Calculated properties

With CCSD(T)//ωB97X-D3(BJ), we obtain for gaseous CrO2Et2 (name: diethyldioxochromium) (remark: not checked against measurements; spin-contaminated) a vertical IP of 10.53 eV.
With ωB97M-V//ωB97X-D3(BJ), we obtain for gaseous Fe(CO)(NO)2 (name: carbonyldinitrosyliron) (remark: not checked against measurements; unsure, as CCSD(T) disagrees; spin-contaminated) a vertical IP of 8.19 eV.
With CCSD(T)//ωB97X-D3(BJ), we obtain for gaseous HfCp(OH)2 (name: (cyclopentadienyl)dihydroxohafnium) (remark: not checked against measurements) a vertical IP of 5.94 eV, an AIE of 5.89 eV, an adiabatic electron affinity of 0.25 eV and an anion VDE of 0.76 eV.
Calculations on gaseous LaEt3 (name: triethyllanthanum) with B2GP-PLYP-D3(BJ)//ωB97X-D3(BJ) (remark: not checked against measurements) yield a vertical IP of 7.38 eV, an AIE of 6.52 eV, an adiabatic electron affinity of 0.18 eV and an anion VDE of 0.57 eV.